skutterudite nickel triphosphide(1 1 0) surface, NM calculation by r2SCAN meta-GGA → surface energy 0.9 J/m2
Cr3Au2Si6(0 0 1) surface (#71), NM calculation by r2SCAN meta-GGA → work function 4.9 eV
NiSiTeO6 (P312) by HSE06 hybrid DFT → volume 10 Å³/atom
TiTe5 (Cmcm) by r²SCAN+D4 → density 5.87 g/cm³, energy above competing phases 4 meV/atom, states at Fermi level 0.10 per eV per atom